Calculated properties

initially clean Ge(100)-p(2×2) (asymmetric dimers) with 1.6 Cl/nm² added, recoil ejection of Cl from the surface, one trajectory with 4.011 eV imparted along the outward normal to the topmost atom, Cl, held to the surface by 1 Cl-Ge bond, 1.28 nm² surface cell at 0 K by r2SCAN molecular dynamics → outward normal displacement of Cl at t = 13.16 fs 0.58 Å, outward normal displacement of Cl at t = 24.93 fs 1.03 Å, outward normal displacement of Cl at t = 42.28 fs 1.55 Å, outward normal displacement of Cl at t = 64.3 fs 2.07 Å, outward normal displacement of Cl at t = 90.46 fs 2.58 Å